Within optB88-vdW//rev-vdW-DF2, the reaction MoH2(EtCp)2(g) + 2 NH3(g) → Mo(s) + 6 C2H4(g) + 2 HCN(g) (remark: this method missed its lab check, putting depositions too far uphill) is found to have a ΔE_el for the reaction of 6.14 eV, a reaction free energy at 200 °C with each gas at 1 bar of 1.58 eV, a reaction free energy at 300 °C with each gas at 1 bar of 0.71 eV and a reaction free energy at 400 °C with each gas at 1 bar of -0.15 eV.